Computed values

Within r²SCAN, K4RuGe (P4/nmm, No. 129) is found to have a theoretical density of 1.76 g/cm3, a cohesive energy of 2.32 eV per atom and a DOS at the Fermi level of 0.67 per eV per atom.

Within self-consistent phonons (a learned potential corrected by PBEsol, on DFT's structure as the potential relaxed it when warm), Ag2Mg7Cd4I18Br6 (P312, No. 149) (temperature: 300) is found to have a static ω_min in the superlattice (300 K, SCPH, PBEsol-corrected MLIP) of 10 cm^-1, a static ω_min of the cell-doubling modes (SCPH, 300 K, PBEsol-corrected potential) of 10 cm^-1, a lowest static ω_opt(Γ) (SCPH, 300 K, PBEsol-corrected potential) of 13 cm^-1, a static SCPH frequency of the lowest Γ-point optical mode (when that mode is polar) at 300 K with a PBEsol-corrected potential of 13 cm^-1, a degree of anharmonicity at 300 K with zero-point vibrations included, from SCPH using a PBEsol-corrected machine-learning potential of 0.40 and a lattice vibrational contribution to the free energy at 300 K within SCPH on a PBEsol-corrected potential of -68.1 meV/atom.

HfGeTe4 (Cmc21, No. 36) was studied in rev-vdW-DF2, where its total magnetic moment per atom equals 0.00 μ_B/atom.

Ta2BeB2 (P4/mbm, No. 127) was studied in G₀W₀@r2SCAN, where its excited-electron lifetime at 2 eV from one-shot GW equals 6.5 fs, its inelastic mean free path (IMFP) of 2 eV electrons from G₀W₀ equals 3.7 nm, its inelastic mean free path (IMFP) of 5 eV electrons from G₀W₀ equals 1.0 nm, its τh at 2 eV (G₀W₀) equals 8.8 fs and its hole λ_inel (2 eV, G₀W₀) equals 3.6 nm.

Within HSE06, BeTa2O4 (P63/mmc, No. 194) is found to have a computed minimum direct band gap of 2.79 eV, a computed band gap with SOC of 2.55 eV, a theoretical density of 9.97 g/cm3 and an E_compound − E_competing phases of 160 meV/atom.

Within r²SCAN, ordered Hf0.5Zr0.5O2 (I-4m2, No. 119) is found to have a modulus of rigidity (G) of 43 GPa and an elastic modulus (E) of 120 GPa.

the (100) SrLaC4 surface (I41/amd, No. 141) was studied in r²SCAN, where its surface energy γ equals 0.52 J/m2.

Mg30CdZnO32 (P4/mmm) was studied in Boltzmann equation in r2SCAN, where its max/min LTC anisotropy at 300 K (DFT-r2SCAN + BTE) equals 1.06, its minimum principal component of κph(300 K) from the BTE at the r²SCAN level equals 20.42 W m-1 K-1, its average relative linewidth ⟨Γ/ω⟩ at 300 K from the r2SCAN phonon Boltzmann equation equals 0.94 % and its average κL (r2SCAN, 300 K) equals 21.2 W m-1 K-1.

Cu3In9Se14 (P1) was studied in r²SCAN, where its theoretical density equals 5.26 g/cm3, its E_compound − E_competing phases equals 36 meV/atom and its cohesive energy equals 3.24 eV per atom.

cesium neptunate (I4/mmm, No. 139) was studied in r2SCAN+U, where its maximum local moment m_max equals 0.95 μ_B, its magnetic polarization J equals 0.00 T and its energy change from FM to the most stable non-FM ordering equals -13 meV per magnetic atom.

Within r2SCAN+rVV10, InSnTe2 (R-3m, No. 166) is found to have a ΔHf of -0.32 eV per atom.

Within r2SCAN+D4, the (201) Sb2TeSe2 surface (Pnma, No. 62) is found to have a surface energy γ of 0.20 J/m2.